DFT results

Crystal; Symmetry; System; Method; Surface energy σ [J m-2]
(100)-oriented PtTm2 surface; Pnma; outermost layer Tm, subsurface Tm and Pt; r2SCAN; 1.37